Calculated properties

Compound, Space group, Method, Result
C12H12HoNaO12, C2221, r²SCAN+rVV10, hole DOS mass mdh 5.5 m_0; 300 K effective density of valence-band states NV 3.3e+20 cm⁻³; energy offset between the first and second valence bands 0.28 eV
CrCaO₂I, "C2/m, no. 12", r²SCAN+U, hole DOS mass mdh 9.7 m_0; 300 K effective density of valence-band states NV 7.5e+20 cm⁻³; energy offset ΔE to the next same-spin valence band 0.12 eV
TiGeSe4, Cmc21, r²SCAN+rVV10, hole DOS mass mdh 0.68 m_0; 300 K effective density of valence-band states NV 1.4e+19 cm⁻³; energy offset between the first and second valence bands 0.54 eV
SbBO₃, "Cc, no. 9", r²SCAN+rVV10, hole DOS mass mdh 2.1 m_0; 300 K effective density of valence-band states NV 7.4e+19 cm⁻³; energy offset between the first and second valence bands 0.73 eV
ThI3Cl, C2/m, r²SCAN+rVV10, hole DOS mass mdh 2.1 m_0; 300 K effective density of valence-band states NV 7.7e+19 cm⁻³; energy offset between the first and second valence bands 0.07 eV
SrInBF₆, "P1, no. 1", r²SCAN+rVV10, hole DOS mass mdh 11 m_0; 300 K effective density of valence-band states NV 8.9e+20 cm⁻³; energy offset between the first and second valence bands 2.72 eV
C₂₆H₃₂Cd₂N₆O₁₂, "P1̄, no. 2", r²SCAN+rVV10, hole DOS mass mdh 11 m_0; 300 K effective density of valence-band states NV 8.8e+20 cm⁻³; energy offset between the first and second valence bands 0.05 eV
BeH2Br2, C2/c, r²SCAN+rVV10, hole DOS mass mdh 6.8 m_0; 300 K effective density of valence-band states NV 4.5e+20 cm⁻³; energy offset between the first and second valence bands 0.01 eV
FeCaO₂I, "C2/m, no. 12", r²SCAN+U, hole DOS mass mdh 3.9 m_0; 300 K effective density of valence-band states NV 1.9e+20 cm⁻³; energy offset ΔE to the next same-spin valence band 0.07 eV
tin monoxide, "Pbcm, no. 57", r²SCAN+rVV10, hole DOS mass mdh 4.5 m_0; 300 K effective density of valence-band states NV 2.4e+20 cm⁻³; energy offset between the first and second valence bands 0.00 eV
Sb5O7I, P21/c, r²SCAN+rVV10, hole DOS mass mdh 3.3 m_0; 300 K effective density of valence-band states NV 1.5e+20 cm⁻³; energy offset between the first and second valence bands 0.00 eV
GdS₂Br₂, "P1̄, no. 2", r²SCAN+rVV10, hole DOS mass mdh 21 m_0; 300 K effective density of valence-band states NV 2.4e+21 cm⁻³; energy offset ΔE to the next same-spin valence band 0.40 eV
C₈H₅CuN₇O₂, "P1̄, no. 2", r²SCAN+rVV10, hole DOS mass mdh 12 m_0; 300 K effective density of valence-band states NV 1e+21 cm⁻³; energy offset ΔE to the next same-spin valence band 0.16 eV; magnitude of the VBM offset between spin channels 0.00 eV
sodium octahydrotriborate, "Pmmn, no. 59", r²SCAN+rVV10, hole DOS mass mdh 4.2 m_0; 300 K effective density of valence-band states NV 2.2e+20 cm⁻³; energy offset between the first and second valence bands 0.00 eV
GaSe₂, "P1̄, no. 2", r²SCAN+rVV10, hole DOS mass mdh 4.2 m_0; 300 K effective density of valence-band states NV 2.2e+20 cm⁻³; energy offset between the first and second valence bands 1.00 eV
C₃H₆NNaO₄, "P2₁/c, no. 14", r²SCAN+rVV10, hole DOS mass mdh 6.5 m_0; 300 K effective density of valence-band states NV 4.1e+20 cm⁻³; energy offset between the first and second valence bands 0.00 eV